Formula	Symmetry	Method	Result
Ba2Pd4AuSn3	P-4m2	r²SCAN	number of 5p electrons per barium atom in filled states 6.0; normalized first moment of the occupied Ba 5p projected density of states about E_F -13.47 eV; number of 4d electrons per palladium atom in filled states 9.4; normalized first moment of the occupied Pd 4d projected density of states about E_F -2.96 eV; number of 5d electrons per gold atom in filled states 9.8; normalized first moment of the occupied Au 5d projected density of states about E_F -4.09 eV
In3K2	I4/mmm, No. 139	r²SCAN	m_e* in the ab plane 0.18 m_0; effective electron mass in the c direction 0.26 m_0
AgClTe2	P2_1/c, No. 14	r2SCAN+rVV10	calculated min. direct gap 1.23 eV; calculated band gap in the presence of spin-orbit coupling 1.17 eV
Al7Rh	Fm-3m, No. 225	r²SCAN	spectral position of the reflectivity minimum 580 nm; dip reflectivity R_dip 68 %